- Cu2Au2Ge (C2/m): r2SCAN computed E_gap with SO coupling 0.00 eV
- V2NiRu (P4/mmm): r2SCAN Drude plasma frequency 4.36 eV, root-mean-square Fermi velocity 3.15 ×10⁵ m/s, product of resistivity and mean free path 9.08 ×10⁻¹⁶ Ω m², plasma frequency along the direction where it is lowest 3.85 eV, largest principal plasma frequency 5.25 eV, resistivity scaling figure of merit ρλ for the best axis 6.66 ×10⁻¹⁶ Ω m²